First-principles data

Task: estimate the r2SCAN+rVV10 result for C10H6CaN4O4 (space group I41/amd).
Answer: vibrational free energy (50 K) 178 meV/atom, vibrational free energy (100 K) 176 meV/atom, vibrational free energy (200 K) 170 meV/atom, vibrational free energy (298 K) 159 meV/atom, vibrational free energy (600 K) 106 meV/atom and vibrational free energy (1000 K) -5 meV/atom

Task: estimate the r2SCAN result for LiBaF3 (space group Pm-3m).
Answer: vibrational free energy (50 K) 45 meV/atom, vibrational free energy (100 K) 43 meV/atom, vibrational free energy (200 K) 30 meV/atom, vibrational free energy (298 K) 8 meV/atom, vibrational free energy (600 K) -101 meV/atom and vibrational free energy (1000 K) -304 meV/atom

Task: estimate the r2SCAN result for CuNd2RbS4 (space group Cmcm, orthorhombic).
Answer: vibrational free energy (50 K) 30 meV/atom, vibrational free energy (100 K) 25 meV/atom, vibrational free energy (200 K) 4 meV/atom, vibrational free energy (298 K) -28 meV/atom, vibrational free energy (600 K) -168 meV/atom and vibrational free energy (1000 K) -413 meV/atom

Q: What does r2SCAN give for Ni20Mg3P6 (space group Fm-3m, cubic)?
A: The vibrational free energy (50 K) is 43 meV/atom, the vibrational free energy (100 K) is 41 meV/atom, the vibrational free energy (200 K) is 28 meV/atom, the vibrational free energy (298 K) is 5 meV/atom, the vibrational free energy (600 K) is -106 meV/atom and the vibrational free energy (1000 K) is -311 meV/atom.